{"formula": "AgSeO3", "sg": "P21/m", "xc": "SevenNet-0 (machine-learned potential)", "ΔH_f [eV per atom]": -0.44}
{"formula": "La5Y3Sb8", "sg": "R-3m", "xc": "DFT (LDA)", "remark": "doubtful: it includes the strain energy of another functional's geometry", "ΔH_f [eV per atom]": -1.21}
{"formula": "Ag2InO4", "sg": "I41/a", "xc": "MACE-MPA-0 (machine-learned potential)", "ΔH_f [eV per atom]": -0.70}
{"formula": "InB4P4Sb", "sg": "R3m", "xc": "DFT-PBEsol", "ΔH_f [eV per atom]": -0.03}
{"formula": "InAl3N2As2", "sg": "Cm", "xc": "MACE-MPA-0 (machine-learned potential)", "remark": "doubtful: it relaxed to a cell whose proportions differ from the given one's by over 8%", "ΔH_f [eV per atom]": -0.48}
{"formula": "half-Heusler ThRhSb", "xc": "DFT-PBEsol", "ΔH_f [eV per atom]": -1.04}
{"formula": "YZnIn", "sg": "P-62m", "xc": "PET-MAD-S 1.6 (machine-learned potential)", "ΔH_f [eV per atom]": -0.53}
{"formula": "CaAl2As2", "sg": "R-3m", "xc": "SCAN", "remark": "doubtful: it includes the strain energy of another functional's geometry", "ΔH_f [eV per atom]": -0.80}